When a Si dangling bond (backed by three O) with added H near the interface of SiO2 on Si(001) (3.1 Å into the amorphous SiO2 from interface 1) is calculated with HISS (remark: one site in one model; shallow levels aren't counted; a lower structure may be missing), the charge state of lowest formation energy over the whole Si band gap is 0.00 e.